Task: estimate the DFT (PBEsol) result for randomly placed Cu vacancies in Cu3Al (space group Pmmn) (6.2 per 100 lattice sites, or 8% of the Cu sites) (remark: a cell changed shape, which a film might not allow).
Answer: typical distance from Al to the nearest Al 3.57 Å, typical distance from Al to the nearest Cu 2.50 Å and typical distance from Cu to the nearest Cu 2.51 Å

Task: estimate the transition-state theory with Eckart tunneling on CCSD(T)//ωB97X-D3(BJ) result for the gas-phase oxygen atom transfer (OAT) reaction of MoOCl4 with CO forming MoCl4 and CO2 (remark: the same calculation in ωB97M-V missed its lab check on rates; needs a change of spin, so may be far slower; a far lower saddle may exist; its basis overbinds saddles with such heavy atoms, so the barrier is probably too low).
Answer: log10 of the rate constant in cm³ molecule⁻¹ s⁻¹ (100 °C, singlet path, high-pressure limit) -37.3, log10 of the rate constant in cm³ molecule⁻¹ s⁻¹ (200 °C, singlet path, high-pressure limit) -32.3, log10 of the rate constant in cm³ molecule⁻¹ s⁻¹ (300 °C, singlet path, high-pressure limit) -29.0 and log10 of the rate constant in cm³ molecule⁻¹ s⁻¹ (400 °C, singlet path, high-pressure limit) -26.7

Task: estimate the HSE06 hybrid DFT result for Cl on O's site in amorphous Ga-Zn oxide (Ga:Zn = 1:1) (at an O site originally bonded to Ga at 1.79 Å, Zn at 1.90 Å, Zn at 1.95 Å, Fermi level at the conduction band minimum, against ½Cl2 and ½O2) (remark: a learned potential made the glass; not checked against measurements; one site in one model; the ion has left its site, so it's more like an interstitial near a neutral vacancy).
Answer: formation energy (charge -1) 1.69 eV

Q: What does HSE06-D3(BJ)//r²SCAN+rVV10 give for the reaction Co* + HCOOH(g) → Co(HCOO)* + H* (on O) at a top Co atom (originally bonded to 5 O) on clean CoO(100) surface (1.42 nm² surface cell) (remark: not checked against measurements)?
A: The reaction energy of the ligand's uptake is -1.48 eV.

Task: estimate the LC-ωPBE-D3(BJ)/SMD//B3LYP-D4 result for Si–O bond cleavage in the silicon oxynitride cluster model Si(NHSiH3)(OSiH3)(OH)-OSiH3 by HF2⁻ in aqueous solution (3 extra explicit H2O, [etchant] = 1 M, associative pathway) (remark: this method missed its lab check; in ωB97M-V/SMD it lies below a neighboring minimum, so is no barrier from that side; the vibrations don't confirm a saddle).
Answer: Gibbs energy of the second transition state relative to the separated reactants (H transfer, 25 °C) 36.8 kJ/mol

Q: What does r²SCAN+rVV10//rev-vdW-DF2 give for MoNCl4(ad) → MoNCl3(ad) + Cl(ad) on β-Mo2N(001) (Mo/N-terminated) (remark: this method puts whole depositions too far uphill)?
A: The reaction energy (each species adsorbed separately) is -1.23 eV.

Task: estimate the r2SCAN meta-GGA result for a defect pair of F at the O position and a H interstitial in baddeleyite-type hafnia (O site, CN = 3 (Hf), d_avg = 2.08 Å, M = 0 μB (q = +2), 1 μB (q = +1)) (remark: one charge is never the lowest (negative U); the pair isn't bound at some charges; this method missed its lab check).
Answer: transition level above valence band (+2/+1) 4.45 eV and transition level below conduction band (+2/+1) 0.14 eV

Task: estimate the r2SCAN meta-GGA result for a free-standing 0.52 nm thick (100) film of TaAs (space group I41md) (3 atomic layers, 300 K, current along [010]) (remark: not checked against measurements).
Answer: ballistic conductance per width 2.64 G₀/nm, ballistic conductance per cross-sectional area 0.396 ×10¹⁵ S/m², ratio to the bulk's ballistic conductance per area 9.70 and ratio to the bulk's conductivity (at the same constant relaxation time) 4.69

Q: What does HISS give for a Ge self-interstitial in diamond-cubic germanium (spin state with total moment 0 μB for defect charge +2 and 1 μB for defect charge +1) (remark: one charge is never the lowest (negative U); one vibration describes it poorly; from an extrapolated curve; such values missed their lab check)?
A: The Huang Rhys factor (charge +1, from the geometry of charge +2) is 57.

Task: estimate the detailed balance with unit sticking on r²SCAN+rVV10//rev-vdW-DF2 result for BCl3 on Ni(111) (remark: the same calculation in rev-vdW-DF2 missed its lab check on binding energies).
Answer: log10 of the desorption rate constant in s⁻¹ (200 °C) 0.2, log10 of the desorption rate constant in s⁻¹ (300 °C) 2.9 and log10 of the desorption rate constant in s⁻¹ (400 °C) 4.8

Q: What does r²SCAN-D4/SMD//B3LYP-D4 give for the reaction in water in which HF, acting with HCl, cleaves the Si–O bond of a Si(OH)3-OSi(OH)3 cluster used to model SiO2 (3 more waters included explicitly, 1 mol dm⁻³ etchant with its components already associated, proceeds associatively, not by the lowest path found) (remark: this method missed its lab check)?
A: The Gibbs energy barrier at 25 °C (largest rise from the reactants or any minimum reached first) is 50.3 kJ/mol.

Q: What does transition-state theory on rev-vdW-DF2//r²SCAN+rVV10 give for the etch step (*Si)2(*SiH)Si(OH) + HF(g) → (*Si)2SiF(OH) + *SiH2 (HF breaking the Si-Si dimer bond) on half-OH, half-H terminated Si(100)-(2×1) surface (one of each per dimer, every OH on the same side of the row) (1.18 nm² surface cell) (remark: r2SCAN+rVV10 missed its lab check on barriers; a higher saddle may lie on the way; a lower path may exist)?
A: The log10 of the rate of crossing the barrier in s⁻¹ (from the gas at 1 Torr, per free site, 250 °C) is -6.4, the log10 of the rate of crossing the barrier in s⁻¹ (from the gas at 1 Torr, per free site, 600 °C) is -2.6, the log10 of the rate constant of crossing the barrier in s⁻¹ (from the adsorbed state, 25 °C) is -14.3, the log10 of the rate constant of crossing the barrier in s⁻¹ (from the adsorbed state, 250 °C) is -2.5 and the log10 of the rate constant of crossing the barrier in s⁻¹ (from the adsorbed state, 600 °C) is 3.9.

Task: estimate the PBE0-D3(BJ) result for gaseous CuCl(PMe3).
Answer: dipole moment 8.98 D, HOMO energy -6.77 eV, calculated HOMO-LUMO gap 6.15 eV, zero-point energy 304.3 kJ/mol, standard entropy at 298 K 403 J/(mol K) and harmonic wavenumber of the strongest infrared band 978 cm-1

Task: estimate the HSE06 on r²SCAN+rVV10 cells result for fluorosilicate glass (SiOF) with 7% F (remark: the glass is a bond-switching model).
Answer: calculated gap with tail states 7.68 eV

Task: estimate the RPBE//rev-vdW-DF2 result for the surface reaction Rh(CH3)(CO)2(ads) + H(ads) → Rh(CO)2(ads) + CH4(ads) on Rh(111).
Answer: activation barrier from the separately adsorbed reactants 0.63 eV

Task: estimate the optB88-vdW//rev-vdW-DF2 result for *Al(C2H5)F → *Al(C2H5) + *F on the Al/Co-terminated CoAl(110) facet (remark: the same calculation in rev-vdW-DF2 missed its lab check).
Answer: activation barrier from the adsorbed reactant 0.63 eV

Task: estimate the r²SCAN+rVV10//rev-vdW-DF2 result for the reaction MoF6* + SiH3* → MoF5* + SiH3F* on Si-terminated hexagonal MoSi2(10-11) (remark: the same calculation in rev-vdW-DF2 missed its lab check; the surface itself rearranges; only an estimate, as no saddle converged; further bonds break past the saddle).
Answer: activation barrier from the separately adsorbed reactants 2.33 eV

Q: What does r2SCAN meta-GGA give for zincblende Al0.67Sc0.33N with 18.8% Ti and 6.25% charge-compensating vacancies on the cation sublattice (stress-free, Al20Sc16Ti9N48 SQS supercell, one configuration) (remark: not checked against measurements)?
A: The lattice constant a is 4.578 Å.

Task: estimate the rev-vdW-DF2 result for NH/Ir(211) (surface cell area 1.09 nm²).
Answer: work function (7.3 per nm²) 3.69 eV, mean Bader charge per adsorbate (7.3 per nm²) -0.55 e, work function (9.1 per nm²) 3.67 eV, mean Bader charge per adsorbate (9.1 per nm²) -0.55 e, work function (11.0 per nm²) 3.64 eV and mean Bader charge per adsorbate (11.0 per nm²) -0.54 e

Task: estimate the harmonic transition-state theory on rev-vdW-DF2 result for the reaction Ir(C2H4)* → Ir* + C2H4* on Al/Ir-terminated IrAl(110) (remark: this method missed its lab check on barriers; no saddle was found on the path).
Answer: log10 of the forward rate constant in s⁻¹ (200 °C) 1.0, log10 of the forward rate constant in s⁻¹ (300 °C) 3.1, log10 of the forward rate constant in s⁻¹ (400 °C) 4.6 and log10 of the backward rate constant in s⁻¹ (300 °C, per site at unit coverages) 7.4

Task: estimate the r2SCAN meta-GGA result for TiSi2 (titanium disilicide) (space group Fddd, No. 70) (C54, lattice parameters b < a < c, pure shear stress on (001) in the [010] direction) (remark: past the first instability in r2SCAN).
Answer: stiffness of the softest long-wavelength acoustic wave (at 24.5% shear strain) -92.3 GPa

Q: What does ωB97X-D3(BJ) give for gaseous Y(MeCp) (name: (methylcyclopentadienyl)yttrium) (remark: a ground state's spin is unsure)?
A: The shortest Y-C distance (center to ligand) is 2.597 Å and the longest Y-C distance (center to ligand) is 2.612 Å.

Q: What does RPBE+D4 give for O diffusion along the coincidence interface of Rh(111) with two sheets of graphene (matched at 13:16 surface cells, rotated by 13.9°, graphene strained by -1.6% and -1.6%) (remark: the same calculation in r2SCAN missed its lab check; an idealized interface; its dispersion energy is unsure)?
A: The energy of the substitutional O above the most stable state of O there is 1.92 eV and the energy of the interstitial O above the most stable state of O there is 0.00 eV.

Task: estimate the transition-state theory on r²SCAN-D4//PBE0-D3(BJ) result for the gas-phase reaction AlH2(iBu) → AlH + isobutane (remark: not checked against measurements).
Answer: log10 of the high-pressure rate constant in s⁻¹ (200 °C) -16.9, log10 of the high-pressure rate constant in s⁻¹ (300 °C) -11.5 and log10 of the high-pressure rate constant in s⁻¹ (400 °C) -7.8

Task: estimate the optB88-vdW//rev-vdW-DF2 result for the reaction HfNBr2* → HfBr2* + N* on Hf/N-terminated HfN(100) (remark: the same calculation in rev-vdW-DF2 missed its lab check; the program warned about an electronic state).
Answer: activation barrier from the adsorbed reactant 3.05 eV

Q: What does r²SCAN+rVV10 give for the reaction Si-O + H2O → Si-OH + H-O of one molecule with one Si-O bond in amorphous Zn2SiO4 (at one 1.62 Å bond picked as typical, with the attacked Si bonded to 4 O, and the leaving O to 1 Si and 2 Zn at angles of 120° and 141° to the bond) (remark: this method missed its lab check on reaction energies; a learned potential made the glass; other bonds change too; the search is unsure in glasses with a metal; the attacked bond doesn't fully break)?
A: The reaction energy (from the free gas and the empty glass, negative if favourable) is 0.28 eV.

Task: estimate the r²SCAN+rVV10//rev-vdW-DF2 result for CH2CHCHC/θ-CuAl2(001) (Al-terminated) (remark: the same calculation in rev-vdW-DF2 missed its lab check).
Answer: formation energy (against CH4(g) and H2(g)) 4.50 eV

Task: estimate the HSE06+rVV10 on r²SCAN+rVV10 geometries result for Co/1H-WS2 free-standing monolayer with a four-S vacancy cluster made of two adjacent empty columns (one Co atom) (adsorption site, 77-atom periodic sheet).
Answer: highest filled level relative to the vacuum (on the atom's side) -5.53 eV and lowest empty level relative to the vacuum (on the atom's side) -4.64 eV

Task: estimate the B2GP-PLYP-D3(BJ)//ωB97X-D3(BJ) result for gaseous [AlI3]2 (name: aluminium triiodide dimer) (remark: not checked against measurements).
Answer: adiabatic ionization energy (the cation is rearranged) 8.43 eV, vertical electron affinity 0.73 eV, adiabatic electron affinity (the anion is rearranged) 2.13 eV and anion vertical detachment energy (the anion is rearranged) 4.24 eV

Task: estimate the harmonic transition-state theory on r²SCAN+rVV10//rev-vdW-DF2 result for the reaction Ru(PhEt)(chd)* → Ru(cyclo[C(CHCH3)CHCHCHCHCH])(chd)* + H* on Ru(0001) precovered with 7.5 NH per nm² (1.59 nm² cell, PhEt: ethylbenzene, chd: 1,3-cyclohexadiene) (remark: the same calculation in rev-vdW-DF2 missed its lab check on clean surfaces' barriers; may be too fast, as any rise to the separated fragments isn't counted).
Answer: log10 of the forward rate constant in s⁻¹ (200 °C) 11.9, log10 of the forward rate constant in s⁻¹ (300 °C) 12.0 and log10 of the forward rate constant in s⁻¹ (400 °C) 12.1

Task: estimate the r²SCAN+rVV10 result for cation-codoped polar orthorhombic HfO2 containing Ba (3.12% of cation sites) and Nb (6.25% of cation sites) (stress-free, Hf29Nb2BaO64 SQS supercell, one configuration).
Answer: mean static permittivity (at fixed strain) 23.2, static permittivity along the long axis a (at fixed strain) 20.7, static permittivity along b (at fixed strain) 25.6 and static permittivity along the polar axis c (at fixed strain) 23.2

Task: estimate the r2SCAN meta-GGA result for the 13 O atoms (those within 4 Å of the defect) at interstitial H (charge -1; as H on metal; nearest metals Zn at 1.7 Å, Ga at 1.9 Å, In at 3.0 Å, In at 3.3 Å and Zn at 3.4 Å) in glassy InGaZnO4 (remark: not checked against measurements; a learned potential made the glass; usually not the lowest form at this charge; without the cell's charged background, about 0.2 eV higher per unit of positive charge).
Answer: mean initial-state O 1s binding-energy shift (relative to the same atoms without the defect) -0.21 eV